Within DFT-PBEsol, W3Nb [Cmcm] (remark: doubtful) is found to have a near-Fermi-level density of states (DOS, window half-width ≈ 0.2 eV) of 0.354 states/eV per atom. Within DFT-r2SCAN, PtGe3Ni2Si3 [Amm2, No. 38] is found to have a calculated electronic band gap of 0.00 eV. Within DFT-PBEsol, Co6Cu3AlIn2 [C2/m, No. 12] (remark: without LO-TO splitting) is found to have an ω_max(Γ) of 365 1/cm. Within MACE-MPA-0 (machine-learned potential), Y2Re2CSi2 [C2/m, No. 12] (at 6 GPa) is found to have an average volume per atom of 16.4 Å³ per atom.